Computed values

The band of the C-C stretch of CH bonded to two C and Ru (mixed with the bend of CH bonded to two C and Ru; the higher in wavenumber of 2 such; 2 modes per cell) at the reacting site before the step O-Ru(C5H5)* + HCOOH → O-Ru(O2CH)* + CpH (earlier: RuCp2 binds at O-H and loses Cp as CpH) on α-cristobalite SiO2(101) with 4.9 single silanols per nm² (1.6 nm² cell) was studied in rev-vdW-DF2, where its mean bond distance of the stretching bonds equals 1.442 angstrom.